First-principles data

Task: estimate the PBEsol result for orthorhombic Pd8PtFe2Mn (Pmm2) (on the lattice of MnFe2PtNi8).
Answer: net magnetic moment 1.00 μB/atom

Task: estimate the HSE06@PBE result for hexagonal ordered W0.5Mo0.5SeTe (P-6m2) (-2.4% biaxial strain in the (0001) plane).
Answer: calculated band gap 1.01 eV